Within vdW-DF3-opt1, tetragonal Ni1 Ru1 Sc2 (space group P4/mmm) (remark: without LO-TO splitting) is found to have a highest zone-center phonon frequency of 322 cm⁻¹.

RbSrH2F (space group P4/mmm) (on the lattice of RbCaH2F) was studied in GGA-PBEsol (remark: without LO-TO splitting), where its highest zone-center phonon frequency equals 1415 cm⁻¹.

RuPt5 (space group Cmmm) was studied in LDA (remark: without LO-TO splitting), where its highest zone-center phonon frequency equals 210 cm⁻¹.

HgZnTe2 (space group P3m1) was studied in GGA-PBEsol (remark: without LO-TO splitting), where its highest zone-center phonon frequency equals 181 cm⁻¹.

Within r²SCAN, rhombohedral Be4 Hg1 S5 (space group R3m) (remark: without LO-TO splitting) is found to have a highest zone-center phonon frequency of 656 cm⁻¹.

1T-SiTe2 was studied in r²SCAN+D3(BJ) (remark: without LO-TO splitting), where its highest zone-center phonon frequency equals 334 cm⁻¹.

Within GGA-PBEsol, MoSi2-type Au2Al (space group I4/mmm) (+0.5% biaxial strain in the (001) plane) (remark: without LO-TO splitting) is found to have a highest zone-center phonon frequency of 195 cm⁻¹.

Within vdW-DF3-opt1, rhombohedral Cd2 H1 N1 (space group R-3m) (remark: without LO-TO splitting) is found to have a highest zone-center phonon frequency of 561 cm⁻¹.